Calculated properties

We ran r2SCAN on In on Ga's site next to interstitial F in wurtzite GaN [P63mc] (charge -1, Cs symmetry, local vibrational mode: the 7th highest of 7 found about its light atoms, in a phonon gap) (remark: further local modes may be missing) and found that its kinetic energy distribution (KED) fraction for the F atom in the defect is 0.51, its mode KE fraction on one Ga (2.01 Å from defect F) is 0.09, its kinetic energy fraction of the mode localized on the larger contributor of the 2 Ga neighbors at 2.00 Å from the defect F is 0.06, its lower of the kinetic energy distribution (KED) fractions for the 2 gallium atoms 2.00 Å from the defect's fluorine is 0.06 and its vibration angle of the defect's F atom with respect to the c-axis is 24 deg.
We ran r2SCAN on an O atom (bonded to 2 Ga and 2 Zn; 3.08 Å from the defect) at interstitial H (charge +1; as a hydroxyl; nearest metals Ga at 2.3 Å, Zn at 2.4 Å, Zn at 2.5 Å, Zn at 2.7 Å and Ga at 2.9 Å) in amorphous mixed oxide of indium, gallium and zinc in the atomic proportions 1:3:2 (remark: such values missed their lab check; a learned potential made the glass; includes a lasting rearrangement of the glass) and found that its nuclear quadrupole coupling constant C_Q of ¹⁷O is -3.00 MHz and its asymmetry parameter η of the electric field gradient tensor is 0.79.
We ran HSE06 ΔSCF on r2SCAN geometries on an O atom (neighbours Zn at 1.93 Å (which has 4 O), Zn at 2.04 Å (4 O), In at 2.21 Å (5 O), In at 2.47 Å (6 O); 2.46 Å from the defect) at an O vacancy (charge 0; the missing O was bonded to 2 In and 2 Zn; nearest metals Zn at 1.7 Å, In at 1.8 Å, In at 2.1 Å, Zn at 2.3 Å and Zn at 3.0 Å) in amorphous In-Zn oxide (In:Zn = 1:1) (remark: not checked against measurements; a learned potential made the glass) and found that its O 1s core-level binding energy shift relative to the O average in the defect-free film is 0.11 eV.
When an F atom (in C2F2; bonded to C; F-C 1.35 Å) of reacted hexafluorobutadiene (split into C2F3 (on N and Si), C2F2 (on N and Si) and F (on Si)) on bare β-Si3N4(0001) (coverage 0.67 per nm²) is calculated with PBEsol ΔSCF on r2SCAN+rVV10 geometries (remark: not checked against measurements; the surface is metastable, as it has a lower form; other products may be lower), the F 1s chemical shift referenced to F bonded to C in gas-phase C4F6 (F–C 1.35 Å) is -1.59 eV.
When an ordered monolayer of the carboxylic acid C13H10O2 (R-COOH → RCOO* + ½ H2, R = biphenyl-4-yl) on bare (100)-oriented copper surface is calculated with rev-vdW-DF2 (remark: this kind of calculation missed its lab check), the SAM packing density with the lowest energy per adsorbate (3.94 vs 4.51 vs 5.26) is 4.51 molecules/nm².
We ran RPBE//rev-vdW-DF2 on adsorbed CH3CH(CH3)OH on Ru(0001) (cyclopentadienyl precoverage 1.9 nm⁻²) (surface cell area 1.59 nm²) (remark: the same calculation in rev-vdW-DF2 missed its lab check on clean surfaces; the clean surface's cell may differ in width) and found that its change in adsorption energy relative to the clean surface (positive = weaker binding) is 0.31 eV.
We ran PBEsol on rescaled r2SCAN geometries on a freestanding 4.88-nm-thick (100)-oriented thin film of PtAl [No. 198] (40 atomic planes, top and bottom Al/Pt-terminated and truncated 0.92 Å above the next Al/Pt plane) and found that its N(E_F) is 0.131 states/(eV atom).
When interstitial chlorine in amorphous indium gallium zinc oxide (In:Ga:Zn = 1:1:4) is calculated with DD-PBE0 (remark: a learned potential made the glass; not checked against measurements; a lower hop is often missed; one hop doesn't show how mobile it is), the SD of the lowest hop barrier over sites, Cl hopping at charge -1 is 0.68 eV.